Computed values

HSE06 run on Pd₈Pt₂Rh (space group C2/m), (110)-oriented surface, 11.2 Å thick film finished: DOS near EF (about ±0.2 eV) = 1.064 states/eV per atom